According to r2SCAN+rVV10, CsIBr4 in C2/c has a quadrupole coupling size (I) of 2586 MHz and a highest NQR line (I) of 776 MHz.

According to r2SCAN+U, MgCoTeO6 in P312 has a quadrupole coupling size (Co) of 139 MHz, a highest NQR line (Co) of 29.7 MHz, a field gradient Vzz (Te) of 5.18 ×10²¹ V/m², a field gradient's asymmetry (Te) of 0.00, a field gradient Vzz (O) of -12.4 ×10²¹ V/m² and a field gradient's asymmetry (O) of 0.48.